Calculated properties

HfSn2S3Se3 (R3); MACE-MPA-0+D3(BJ) (machine-learned potential); volume: 24 Å³/atom
ordered Mg0.4Zn0.6Te (No. 119); r²SCAN+D4; volume: 30 Å³/atom
Rb2NaAgTiSe4 (No. 21), at 2 GPa; r2SCAN; volume: 29 Å³/atom
Cu2HgSnSe2Te2 (Fmm2), +1% uniaxial strain along [010]; SevenNet-0 (machine-learned potential); volume: 29 Å³/atom
W2IrNi (No. 123); HSE06; volume: 14 Å³/atom
Au2CuSn (No. 123); HISS+SOC; volume: 17 Å³/atom
KVBr6 (No. 216); HSE06; volume: 36 Å³/atom
NbRu2Zn (No. 225), at 10 GPa; r²SCAN-L; volume: 14 Å³/atom
CdSbO2F (No. 11), +0.5% biaxial strain in the (100) plane; rVV10; volume: 16 Å³/atom
LuIrF6 (No. 148); BLYP; volume: 16 Å³/atom
HfSeTe (No. 156), +1% biaxial strain in the (0001) plane; SCAN+rVV10; volume: 28 Å³/atom
Sr4GeTe5 (No. 139); PET-OMat-S (machine-learned potential); volume: 36 Å³/atom